amorphous InGaZnO4 of low density (5.24 g/cm³), O atom (bonded to 1 In, 1 Ga and 1 Zn; 2.41 Å from the defect) at an O vacancy holding one H (charge -1; as H on metal; the missing O was bonded to 1 In and 2 Zn; nearest metals In at 1.7 Å, Zn at 1.8 Å, Zn at 1.9 Å, Zn at 2.5 Å and Zn at 3.2 Å) / r2SCAN (remark: such values missed their lab check; a learned potential made the glass; metals trap two of the electrons, and in HSE06 such forms are almost never as stable as charge +1) / ¹⁷O quadrupole coupling C_Q (eQV_zz/h): 4.92 MHz / EFG tensor asymmetry: 0.24